crystal  space group  system  method  result  measured
Cu5Au6  Immm  (010) surface  DFT (r2SCAN)  surface energy 1.10 J/m²  -
Ca3O7Ti2  Cmc21  -  DFT (r2SCAN)  formation energy -3.40 eV per atom  formation enthalpy -3950.5 kJ/mol (298 K)
Ba3BiO  Pm-3m  -  r2SCAN+rVV10  bulk modulus 44 GPa  -
TaTeS  P21/m  -  r2SCAN+D4  volume 23.8 Å³ per atom  -
Al8Si  I4/mmm  -  DFT (r2SCAN)  shear modulus 38 GPa; Young's modulus 99 GPa  -
K6BaBr8  Fm-3m  -  r2SCAN+rVV10  bulk modulus 14 GPa  -
V2MnSi6  C222  -  DFT (r2SCAN)  formation energy -0.37 eV per atom  -
Ti3MoIr2  P-3m1  (01-14) surface  DFT (r2SCAN)  work function 3.81 eV  -
Al8In3Sb12V  P1  -  r2SCAN+rVV10  magnetic moment 0.00 μB per atom  -
(210)-oriented N2TaZr surface  P4/mmm  -  DFT (r2SCAN)  surface energy 1.77 J/m²  -
V2ReC  P63/mmc  -  DFT (r2SCAN)  magnetic moment 0.00 μB per atom  -
(103)-oriented Ni2Si2U surface  I4/mmm  slab: large  DFT (r2SCAN)  adsorption energy of OH by r2SCAN -1.19 eV  -
CuO8TbW2  P-1  -  derived from the study of a defect (r2SCAN, against HSE06's band edges), and from the study of self-trapping (r2SCAN, with the carrier's self-interaction removed)  cost of replacing a hole by a proton -0.07 eV  -
Ho5BTe4  I4  -  DFT (r2SCAN)  density 8.28 g/cm³; energy above competing phases 38 meV/atom; states at Fermi level 0.39 per eV per atom  -
Zn(SH)Br  P63mc  -  r2SCAN+rVV10  density 4.01 g/cm³; energy above competing phases 68 meV/atom; cohesive energy 2.76 eV/atom  -
Au2LaPd4  I4/mmm  -  DFT (r2SCAN)  formation energy -0.56 eV per atom  -